DFT results

At the GAM level, Sr3Ca3SnSi2 in P-62c shows a mixing energy relative to SrCaSn and SrCaSi in the P-62m structure of 13.08 meV atom⁻¹. At the vdW-DF-C09 level, Sr6Ca6SnSi5 in P-6 (remark: doubtful: it includes the strain energy of another functional's geometry) shows a mixing energy relative to SrCaSn and SrCaSi in the P-62m structure of 4.611 meV atom⁻¹. According to vdW-DF-C09, Sr3Ca3Sn2Si in P-62c (remark: doubtful: it includes the strain energy of another functional's geometry) has a mixing energy relative to SrCaSn and SrCaSi in the P-62m structure of 5.812 meV atom⁻¹.